First-principles data

Calculations on the reaction Rh(acac)3* → Rh(CH3C(O)CC(CH3)O)(acac)2* + H* on Al/Rh-terminated RhAl(110) (acac: acetylacetonate) with r2SCAN+rVV10//rev-vdW-DF2 (remark: the same calculation in rev-vdW-DF2 missed its lab check; the barrier may be far too high, as the path may not begin at the reactant's lowest pose) yield an activation energy from the adsorbed reactant of 1.32 eV and an apparent activation energy relative to the gas-phase reactant of -0.73 eV.
Calculations on *SiCl2CH3 decomposition to *CH3 + *SiCl2 over the Ni/Si-terminated (010) facet of NiSi (lattice constants b < a < c) with optB88-vdW//rev-vdW-DF2 (remark: the same calculation in rev-vdW-DF2 missed its lab check) yield an activation energy from the adsorbed reactant of 1.10 eV.
Calculations on the reaction Sc(Me-amd)3* → Sc(CH3NC(CH3)NCH2)(Me-amd)2* + H* on Al/Sc-terminated Al3Sc(111) precovered with 2.0 Me-amd per nm² (2.03 nm² cell, Me-amd: N,N'-dimethylacetamidinate) with rev-vdW-DF2 (remark: this method missed its lab check on clean surfaces' barriers; the layer rearranges into a higher form than its reference, and a lower one may exist) yield an activation energy from the adsorbed reactant of 1.01 eV.
With optB88-vdW//rev-vdW-DF2, we obtain for the surface reaction cyclo[CH2CH2CH2CH2CH2CH2CHCH](ads) → cyclo[CH2CH2CH2CHCH2CH2CHCH](ads) + H(ads) on Pt(111) (remark: the same calculation in rev-vdW-DF2 missed its lab check) an activation energy from the adsorbed reactant of 1.06 eV and an apparent activation energy relative to the gas-phase reactant of -0.77 eV.
With optB88-vdW//rev-vdW-DF2, we obtain for the reaction CHNH2* → NH2* + CH* on Al/Cu-terminated θ-CuAl2(101) (remark: the same calculation in rev-vdW-DF2 missed its lab check) an activation energy from the adsorbed reactant of 1.05 eV.
With optB88-vdW//rev-vdW-DF2, we obtain for the reaction CH3CCHC* → CH2CCHC* + H* on Al-terminated Ni2Al3(10-11) (remark: the same calculation in rev-vdW-DF2 missed its lab check) an activation energy from the adsorbed reactant of 1.06 eV.
Calculations on the reaction MoH2(Cp)* → MoH2* + (Cp)* on Si-terminated Mo5Si3(110) with optB88-vdW//rev-vdW-DF2 (remark: the same calculation in rev-vdW-DF2 missed its lab check; the saddle has no imaginary mode on a rigid slab; the barrier may be far too high, as the path may not begin at the reactant's lowest pose) yield an activation energy from the adsorbed reactant of 2.38 eV.
Calculations on the splitting of surface-bound SiH2I2 into surface-bound SiH2I and I on the Co/Si-terminated (100) face of CoSi already carrying 3.4 CH2CHCH2 adsorbates per square nanometer (1.17 nm² cell) with rev-vdW-DF2 (remark: this method missed its lab check on clean surfaces' barriers; the layer rearranges into a higher form than its reference, and a lower one may exist; it may split as it lands; the barrier may be too high, as the path starts above the reactants' lowest state) yield an activation energy from the adsorbed reactant of 0.67 eV.
Calculations on the reaction C2H5* → C2H4* + H* on Al-terminated Al3Ta(110) precovered with 4.3 C2H5 per nm² (1.4 nm² cell) with rev-vdW-DF2 (remark: this method missed its lab check on clean surfaces' barriers) yield an activation energy from the adsorbed reactant of 1.12 eV and a reverse barrier referenced to the products adsorbed separately of 0.74 eV.
Calculations on the reaction Rh(C2H4)2(acac)* → Rh(CH3C(O)CHC(CH2)O)(C2H4)2* + H* on Rh(211) precovered with 5.6 Al per nm² (1.78 nm² cell, acac: acetylacetonate) with optB88-vdW//rev-vdW-DF2 (remark: the same calculation in rev-vdW-DF2 missed its lab check on clean surfaces' barriers; it may split as it lands) yield an activation energy from the adsorbed reactant of 0.65 eV.
Calculations on the reaction Si3H8* → SiH3SiH2* + SiH3* on Si-terminated TaSi2(10-12) precovered with 7.9 Br per nm² (1.53 nm² cell) with rev-vdW-DF2 (remark: this method missed its lab check on clean surfaces' barriers; the surface itself rearranges; an adsorbed state may be short-lived; it may split as it lands; the layer has a lower arrangement that the search missed; the layer rearranges into a higher form than its reference, and a lower one may exist; may include a further rebuilding of the surface; only an estimate, as no saddle converged) yield an activation energy from the adsorbed reactant of 2.59 eV.
Calculations on the elementary step CH2OH* → HCHO* + H* on D0₂₃-type ZrAl3(110) with Al termination with RPBE//rev-vdW-DF2 yield an activation energy from the adsorbed reactant of 0.92 eV.